DFT results

the reaction HfHNF* → HfHF* + N* on Hf/N-terminated HfN(100) by r²SCAN+rVV10//rev-vdW-DF2 (remark: this method puts whole depositions too far uphill) → ΔE$_{rxn}$ (species adsorbed separately) 2.50 eV
Si$_{30}$C$_{10}$O$_{55}$H$_{30}$ supercell representing OSG (SiCOH) with 1 terminal methyl per 3 Si, reaction Si-CH3 + H2S → Si-SH + CH4 of one molecule with one Si-CH3 bond, lowest value found among bonds of this type by PBE0-D3(BJ) on r²SCAN+rVV10 geometries (remark: the same calculation in r2SCAN+rVV10 missed its lab check on reaction energies; the glass is a bond-switching model) → E$_{products}$ − E$_{reactants}$ (free molecule and empty glass as reactants, byproduct removed to the gas phase) -0.70 eV
*Ni(CH$_2$CHCH$_2$)$_2$ decomposition to *Ni(CH$_2$CHCH$_2$) + *CH$_2$CHCH$_2$ over the Ni/Si-terminated (010) facet of NiSi (lattice constants b < a < c) by optB88-vdW//rev-vdW-DF2 (remark: this method puts whole depositions too far uphill) → ΔE$_{rxn}$ (species adsorbed separately) -1.04 eV
Ta(CH$_3$)$_3$(NH$_2$)Cl$_2$* → Ta(CH$_3$)$_3$Cl$_2$* + NH$_2$* on the N-terminated ε-TaN(10$\bar{1}$1) surface by RPBE//rev-vdW-DF2 (remark: this method puts whole depositions too far uphill; a bond is so stretched that an adsorbate may be little more than its pieces; a pose with a barely broken bond is lower) → ΔE$_{rxn}$ (species adsorbed separately) -1.79 eV
splitting of CHCHCCHCHCHCC* into co-products CHCCHCHCHCC* and CH* on the (100) face of rhodium by rev-vdW-DF2 (remark: not checked against measurements) → ΔE$_{rxn}$ (species adsorbed separately) -0.53 eV
loss of one I atom from adsorbed CH$_3$I to the surface, forming CH$_3$* and I*, on Al-terminated NiAl(100) by RPBE//rev-vdW-DF2 (remark: not checked against measurements) → ΔE$_{rxn}$ (species adsorbed separately) -2.28 eV
Ge(111), with one H on each top Ge atom, etch step (*Ge)3GeI + I2(g) → (*Ge)2GeI2 + *GeI (I2 breaking the Ge-Ge back bond), 1.25 nm² cell by RPBE//r²SCAN+rVV10 (remark: not checked against measurements; a ligand bridges two atoms, which the equation doesn't show; other bonds change too) → reaction energy referenced to the separated reactants 1.85 eV
clean (001) surface of silicon with 2×1 periodicity, reaction In (adatom) + Si (top layer) → In (top layer) + Si (adatom) (an adatom's exchange into the top layer), slab model with a 2.36 nm² lateral cell by rev-vdW-DF2//r²SCAN+rVV10 (remark: not checked against measurements; its electronic state is in doubt) → energy change of the reaction 1.02 eV